Calculations on the (11-20) surface of Ba4RhO6 (space group R-3c) (ending in 2 Ba over 2 O, from the bulk band edges) with r2SCAN yield an E$_{vac}$ − E$_{CBM}$ of 2.2 eV.
Calculations on the (100) facet of half-Heusler TaCoSn (space group F-43m) (half a layer of Co termination above TaSn, from the bulk band edges) with r2SCAN yield an E$_{vac}$ − E$_{CBM}$ of 3.2 eV.
With r2SCAN+rVV10, we obtain for the (001) facet of B1 N1 O10 Pb6 (space group Pmmn) (2 O termination above N, from the bulk band edges) an E$_{vac}$ − E$_{CBM}$ of 3.4 eV.
Calculations on the (100) surface of CuIn2AsTe2 (space group I-4m2) (ending in CuIn2AsTe2 over CuIn2AsTe2, from the bulk band edges) with r2SCAN+rVV10 yield an E$_{vac}$ − E$_{CBM}$ of 4.6 eV.
With r2SCAN, we obtain for the (001) surface of SrCuScTe2S (space group Cmcm) (ending in half a plane of SrCuS over Te, from the bulk band edges) an E$_{vac}$ − E$_{CBM}$ of 3.5 eV.
Calculations on the (101) facet of Mg1 N2 Ti1 (space group I4$_{1}$/amd) (MgN termination above TiN, from the bulk band edges) with r2SCAN yield an E$_{vac}$ − E$_{CBM}$ of 3.5 eV.
With HSE06, we obtain for the (101) facet of Al1 Ga1 O6 Te1 (space group P4$_{2}$nm) (O termination above Ga, O, O and Te, from the bulk band edges) an E$_{vac}$ − E$_{CBM}$ of 4.5 eV.
With HSE06, we obtain for the (001) facet of P6 Si4 Sr3 (space group P2$_{1}$/m) (2 P termination above Sr, from the bulk band edges) an E$_{vac}$ − E$_{CBM}$ of 3.7 eV.
Calculations on the (100) facet of cubic double perovskite Ba$_{2}$MgWO$_{6}$ (half a layer of Ba termination above O, from the bulk band edges) with r2SCAN yield an E$_{vac}$ − E$_{CBM}$ of 0.6 eV.
With HSE06, we obtain for the (011) facet of H1 O5 S1 Y1 (space group P2$_{1}$/c) (O (out of SO) termination above O (out of YO), half a layer of H, Y (out of YO), 2 O, S (out of SO) and 2 O, from the bulk band edges) an E$_{vac}$ − E$_{CBM}$ of 0.9 eV.
Calculations on the (102) surface of tetragonal WO3 (space group P4/ncc) (ending in O over O and W, from the bulk band edges) with HSE06 yield an E$_{vac}$ − E$_{CBM}$ of 7.5 eV. In experiments on WO3 (P21/c), the electron affinity is 6.4 eV.
Calculations on the (01-11) facet of hexagonal perovskite Ba$_{5}$Ta$_{4}$O$_{15}$ (BaO$_{2}$ termination above O, from the bulk band edges) with r2SCAN yield an E$_{vac}$ − E$_{CBM}$ of 2.4 eV.
Calculations on the (110) surface of BaHo2PdO5 (space group P4/mbm) (ending in half a plane of Ba2O2 over Ho, from the bulk band edges) with HSE06 (remark: 4f levels left out) yield an E$_{vac}$ − E$_{CBM}$ of 0.1 eV.
With r2SCAN+rVV10, we obtain for the (001) facet of Ag1 Bi1 Se3 Sr1 (space group P2$_{1}$/m) (Se termination above BiSe, from the bulk band edges) an E$_{vac}$ − E$_{CBM}$ of 4.3 eV.
With HSE06, we obtain for the (10-10) facet of hexagonal WSi$_{2}$ (half a layer of Si termination above W, from the bulk band edges) an E$_{vac}$ − E$_{CBM}$ of 3.9 eV.
With HSE06, we obtain for the (001) facet of B6 Ba7 Fe1 O18 (space group P-1) (Ba termination above 3 O, from the bulk band edges) an E$_{vac}$ − E$_{CBM}$ of 3.5 eV.
With r2SCAN, we obtain for the (100) surface of SnV4S8 (space group F-43m) (ending in 2 S over 2 S and 2 V, from the bulk band edges) an E$_{vac}$ − E$_{CBM}$ of 5.2 eV.
With r2SCAN+rVV10, we obtain for the (111) facet of P2 S7 Zr1 (space group Fddd) (2 S termination above S, P and 2 S, from the bulk band edges) an E$_{vac}$ − E$_{CBM}$ of 4.5 eV.
With HSE06, we obtain for the (01-12) surface of CaSn(BO3)2 (space group R-3) (ending in half a plane of O over B, O, half a plane of O and CaSn, from the bulk band edges) an E$_{vac}$ − E$_{CBM}$ of 3.0 eV.
With HSE06, we obtain for the (112) facet of Ba1 F6 Mg2 (space group P4/mmm) (Mg termination above 2 F, from the bulk band edges) an E$_{vac}$ − E$_{CBM}$ of 0.2 eV.
With r2SCAN, we obtain for the (100) facet of cubic SrHfO$_{3}$ (space group Pm-3m) (HfO$_{2}$ termination above SrO, from the bulk band edges) an E$_{vac}$ − E$_{CBM}$ of 0.9 eV.
Calculations on the (001) facet of Ag2 Hg1 Se4 Si1 (space group I-42m) (half a layer of Ag termination above 2 Se, from the bulk band edges) with HSE06 yield an E$_{vac}$ − E$_{CBM}$ of 4.5 eV.
Calculations on the (10-10) surface of Sr3Mg2Cu2P4 (space group P-3m1) (ending in half a plane of Sr over MgCuP2, from the bulk band edges) with HSE06 (remark: The ionisation energy lies outside the usual range, so it may be wrong) yield an E$_{vac}$ − E$_{CBM}$ of 1.0 eV.
With HSE06, we obtain for the (100) surface of orthorhombic Ba2SiO4 (space group Pnma) (ending in Ba over 3 O, Si and BaO, from the bulk band edges) an E$_{vac}$ − E$_{CBM}$ of -0.4 eV.